InGaZnO4 (amorphous, low density, 5.24 g/cm³), Ga atom (neighbours O at 1.85, 1.86 and 1.87 Å; nearest metal Ga at 2.95 Å; 1.8 Å from the defect) with the most spin in its sphere at an O vacancy (charge +1; the missing O was bonded to 1 Ga and 3 Zn; nearest metals Ga at 1.8 Å, Zn at 2.5 Å, Zn at 2.5 Å, Zn at 2.7 Å and Zn at 3.7 Å) by r²SCAN (remark: not checked against measurements; a learned potential made the glass; this method's Ga and In couplings were 30 to 70% too small in two measured radicals; the isotropic part lacks core polarization; this form is never the stable one in HSE06) -> a_iso for ⁶⁹Ga 2591 MHz, ⁶⁹Ga principal hyperfine coupling (smallest in magnitude) 2514 MHz, ⁶⁹Ga hyperfine principal value (intermediate in magnitude) 2516 MHz, principal ⁶⁹Ga hyperfine coupling constant of largest magnitude 2742 MHz
amorphous gallium-zinc oxide (5:1 Ga:Zn), Ga atom (neighbours O at 1.78, 1.80 and 1.83 Å; nearest metal Ga at 2.77 Å; 1.9 Å from the defect) with the most spin in its sphere at an O vacancy (charge +1; the missing O was bonded to 2 Ga and 1 Zn; nearest metals Ga at 1.9 Å, Ga at 1.9 Å, Zn at 2.6 Å, Ga at 3.1 Å and Ga at 3.3 Å) by r²SCAN (remark: not checked against measurements; a learned potential made the glass; this method's Ga and In couplings were 30 to 70% too small in two measured radicals; the isotropic part lacks core polarization; this form is never the stable one in HSE06) -> a_iso for ⁶⁹Ga 672 MHz, ⁶⁹Ga principal hyperfine coupling (smallest in magnitude) 610 MHz, ⁶⁹Ga hyperfine principal value (intermediate in magnitude) 612 MHz, principal ⁶⁹Ga hyperfine coupling constant of largest magnitude 793 MHz
am-Ga2O3, Ga atom (neighbours O at 1.87, 1.90, 1.93, 1.96 and 1.99 Å; nearest metal Ga at 2.90 Å; 4.67 Å from the defect) at an O vacancy holding one H (charge 0; as H on metal; the missing O was bonded to 3 Ga; nearest metals Ga at 1.7 Å, Ga at 1.9 Å, Ga at 2.5 Å, Ga at 3.3 Å and Ga at 3.3 Å) by HSE06 on r2SCAN geometries (remark: not checked against measurements; a learned potential made the glass; this method's Ga and In couplings were 30 to 70% too small in two measured radicals; the isotropic part lacks core polarization; this form is never the stable one in HSE06) -> a_iso for ⁶⁹Ga 88.0 MHz, ⁶⁹Ga principal hyperfine coupling (smallest in magnitude) 85.0 MHz, ⁶⁹Ga hyperfine principal value (intermediate in magnitude) 85.0 MHz, principal ⁶⁹Ga hyperfine coupling constant of largest magnitude 93.0 MHz
amorphous gallium-zinc oxide (1:1 Ga:Zn), Ga atom (neighbours O at 1.83, 1.84, 1.87 and 1.93 Å; nearest metal Zn at 3.07 Å; 4.59 Å from the defect) at an O vacancy (charge +1; the missing O was bonded to 2 Ga and 1 Zn; nearest metals Ga at 1.7 Å, Ga at 2.9 Å, Zn at 3.0 Å, Ga at 3.0 Å and Ga at 3.7 Å) by r²SCAN (remark: not checked against measurements; a learned potential made the glass; this method's Ga and In couplings were 30 to 70% too small in two measured radicals; the isotropic part lacks core polarization; this form is never the stable one in HSE06) -> a_iso for ⁶⁹Ga 94.7 MHz, ⁶⁹Ga principal hyperfine coupling (smallest in magnitude) 92.0 MHz, ⁶⁹Ga hyperfine principal value (intermediate in magnitude) 92.8 MHz, principal ⁶⁹Ga hyperfine coupling constant of largest magnitude 99.1 MHz